{"formula": "tetragonal AlInP2(112) [zincblende (110)]/cubic Li2S(110)", "xc": "r2SCAN+rVV10 with HSE06 band edges", "valence offset (film less substrate) [eV]": 1.63, "conduction offset (film less substrate) [eV]": -0.506}
{"formula": "scheelite-type SrZnF4(001) on cubic perovskite SrMnO3(100)", "xc": "r2SCAN+rVV10", "work of separation [J/m²]": 1.73, "shortest distance across [Å]": 1.86, "interface dipole [eV]": 1.21}
{"formula": "hexagonal close-packed Lu(0001) on trigonal CaMg2Sb2(0001)", "xc": "r2SCAN+rVV10", "shortest distance across [Å]": 3.01, "interface dipole [eV]": 0.874}
{"formula": "Pd(111) on top of La2O3(0001)", "xc": "r2SCAN+rVV10", "remark": "this method failed a lab check: a work of adhesion's change between two substrates", "work of separation [J/m²]": 1.26, "work of adhesion (at most twice the metal's surface energy) [J/m²]": 1.26, "contact angle [degrees]": 110}
{"formula": "Sr3In2Ge", "sg": "Cmcm", "xc": "r2SCAN", "density [g/cm³]": 4.64, "energy above competing phases [meV/atom]": 18, "cohesive energy [eV/atom]": 2.96, "states at Fermi level [per eV per atom]": 0.41}
{"formula": "face-centered cubic Au(111) on HfO2(011) (Pbca)", "xc": "r2SCAN+rVV10", "shortest distance across [Å]": 2.21, "interface dipole [eV]": 0.482}
{"formula": "P63/mcm Nb5N6(0001) on P63/mmc Ru(0001)", "xc": "r2SCAN+rVV10", "work of separation [J/m²]": 2.69, "shortest distance across [Å]": 2.48, "contact potential [eV]": -1.72}
{"formula": "F-43m GaN(110) on Pnma YF3(010)", "xc": "r2SCAN+rVV10", "work of separation [J/m²]": 1.22, "shortest distance across [Å]": 1.94, "interface dipole [eV]": 0.413}
{"formula": "Rh2B", "sg": "Pnma, orthorhombic", "xc": "r2SCAN", "formation energy [eV per atom]": -0.23}
{"formula": "Fm-3m TaC(100) on P63/mmc Nb2GaC(0001)", "xc": "r2SCAN+rVV10", "work of separation [J/m²]": 4.03, "shortest distance across [Å]": 2.24, "contact potential [eV]": -1.08}
{"formula": "hexagonal La(0001) on hexagonal BN(0001)", "xc": "r2SCAN+rVV10", "remark": "this method failed a lab check: work of separation", "work of separation [J/m²]": 0.444}
{"formula": "P6/mmm LaGa2(10-11) on Pbam PbZrO3(100)", "xc": "r2SCAN+rVV10 with HSE06 band edges", "remark": "this method failed a lab check: a barrier's change between two metals on one substrate", "electron barrier [eV]": 1.44, "hole barrier [eV]": 2.10}
{"formula": "trigonal SiTe2(0001) on fcc Cu(111)", "xc": "r2SCAN+rVV10", "work of separation [J/m²]": 1.60, "shortest distance across [Å]": 2.49, "contact potential [eV]": 0.151}
{"formula": "orthorhombic K2PtS2(001) on cubic NaF(100)", "xc": "r2SCAN+rVV10", "work of separation [J/m²]": 0.335, "shortest distance across [Å]": 2.52, "interface dipole [eV]": -0.699}
{"formula": "rhombohedral CuAlO2(01-12)/cuprite Cu2O(110)", "xc": "r2SCAN+rVV10 with HSE06 band edges", "valence offset (film less substrate) [eV]": -0.545, "conduction offset (film less substrate) [eV]": 1.00}
{"formula": "Pnma CaZrO3(001) on P42/mnm MnF2(100)", "xc": "r2SCAN+rVV10", "work of separation [J/m²]": 1.55, "shortest distance across [Å]": 1.95, "interface dipole [eV]": -1.15}
{"formula": "bilayer with WSSe on top of phosphorene", "xc": "r2SCAN+rVV10 with HSE06 band edges", "remark": "this method failed a lab check: barrier for holes", "hole barrier from the lower sheet into the upper [eV]": -0.127}
{"formula": "I4/m Ta4N5(001) on R-3m B(01-12)", "xc": "r2SCAN+rVV10 with HSE06 band edges", "remark": "this method failed a lab check: a barrier's change between two metals on one substrate", "electron barrier [eV]": 1.20, "hole barrier [eV]": 0.848}
{"formula": "monoclinic HfS3(001) on hexagonal ZnO(11-20)", "xc": "r2SCAN+rVV10", "work of separation [J/m²]": 0.365, "shortest distance across [Å]": 2.80, "interface dipole [eV]": -0.840}
{"formula": "tetragonal TaO2(110) on orthorhombic Ca3SiO(110)", "xc": "r2SCAN+rVV10", "shortest distance across [Å]": 2.22, "interface dipole [eV]": 1.60}
{"formula": "body-centered cubic Li(100) on cubic Mo3Ge(100)", "xc": "r2SCAN+rVV10", "work of separation [J/m²]": 2.29, "shortest distance across [Å]": 2.52, "contact potential [eV]": -1.03}
{"formula": "bcc Cr(100) on orthorhombic KO(010)", "xc": "r2SCAN+rVV10", "remark": "this method failed a lab check: work of separation", "work of separation [J/m²]": 0.539}
{"formula": "amorphous HfO2 with a Ti3Fe overlayer", "xc": "r2SCAN with HSE06 band edges", "remark": "a learned potential made the glass; doubtful", "hole barrier [eV]": 4.35}
{"formula": "tetragonal V8N(100) on rhombohedral Ba2NF(10-14)", "xc": "r2SCAN+rVV10", "shortest distance across [Å]": 1.79, "interface dipole [eV]": 3.84}
{"formula": "F-43m InP(110) on Ia-3d Y3Al5O12(110)", "xc": "r2SCAN+rVV10", "shortest distance across [Å]": 2.14}
{"formula": "hexagonal WN(10-10) on cubic Mg3P2(110)", "xc": "r2SCAN+rVV10", "remark": "this method failed a lab check: work of separation", "work of separation [J/m²]": 1.19}
{"formula": "α-W(111) on cubic K2O(111)", "xc": "r2SCAN+rVV10", "remark": "this method failed a lab check: work of separation", "work of separation [J/m²]": 2.31}
{"formula": "P42/mnm IrO2(100) on Pmc21 AlGaN2(100) [wurtzite (11-20)]", "xc": "r2SCAN+rVV10 with HSE06 band edges", "remark": "this method failed a lab check: a barrier's change between two metals on one substrate", "electron barrier [eV]": 2.22, "hole barrier [eV]": 2.16}
{"formula": "Fm-3m Cu(100) on Pbcn MgTe2O5(001)", "xc": "r2SCAN+rVV10 with HSE06 band edges", "remark": "this method failed a lab check: a barrier's change between two metals on one substrate", "electron barrier [eV]": 1.83, "hole barrier [eV]": 1.45}
{"formula": "amorphous HfO2 with a Bi3Ba overlayer", "xc": "r2SCAN", "remark": "a learned potential made the glass", "work function of the parted electrode [eV]": 2.38, "unrelaxed work of separation [J/m²]": 1.53}
{"formula": "Im-3m Na(111) on P63/mmc Nd(0001), fit 2", "xc": "r2SCAN+rVV10", "work of separation [J/m²]": 0.908, "shortest distance across [Å]": 3.53, "contact potential [eV]": -0.782}
{"formula": "amorphous Al0.8Ca0.2O1.4/GaN stack", "xc": "r2SCAN", "remark": "a learned potential made the glass", "insulator density [g/cm³]": 2.73, "insulator's optical permittivity": 2.60}